formula & space group & system & method & total magnetization of the cell [μ_B] & maximum local spin moment [μ_B] \\
\hline
lutetium tantalum niobium oxide (Lu$_{2}$TaNbO$_{8}$) & P2, No. 3 & N replacing O (site 1 of 4), 1 in 16 & r2SCAN+rVV10 & 1 & 0.534 \\